Calculated properties

r²SCAN+rVV10 run on rhombohedral zinc scandium gallium oxide ZnScGaO4 (R3m) finished: V/N = 11 A^3/atom
r²SCANh run on orthorhombic potassium sodium lutetium oxide K3Na2Lu7O13 (Pmn21) finished: net magnetization = 0.0 Bohr magnetons per atom
r2SCAN run on monoclinic strontium scandium ruthenium oxide Sr2ScRuO6 (C2/m) finished: E_form = -2.8 eV per atom
r²SCAN+U run on monoclinic lithium manganese chromium oxide Li4MnCr3O8 (C2/m) finished: net magnetization = 0.0 Bohr magnetons per atom